Simulation summary

- CaMgNH (I41md), +1.5% biaxial strain in the (100) plane, other dimensions held: r2SCAN0 calculated smallest direct gap 3.733 eV
- Cd$_{3}$ZnS$_{2}$Se$_{2}$ (#6), biaxial ε$_{∥}$ = -1.2%, (001) plane: SevenNet-0 (machine-learned potential) volume 26 Å³ per atom
- MnFe$_{2}$Pt$_{2}$Ni$_{7}$ (#25): PET-OMat-S (machine-learned potential) volume 12 Å³ per atom
- double perovskite Sr2AlTaO6 (Fm-3m): PBEsol volume 12 Å³ per atom